Calculated properties

a silicon dangling bond back-bonded to three silicon atoms near the interface of SiO2 with Si(001) (model #3) (0.8 Å into the Si from interface 2, total charge 0, reaction: Si• + HCl → Si-Cl + H) was studied in r2SCAN (remark: one path at one site in one model; the released atom ends up bonded, not free; may include a change elsewhere in the stack; not checked against measurements), where its apparent activation energy relative to the separated neutral dangling bond and gas-phase HCl equals 1.33 eV and its FS energy referenced to the separated reactants, neutral dangling bond and gas-phase HCl equals 0.22 eV.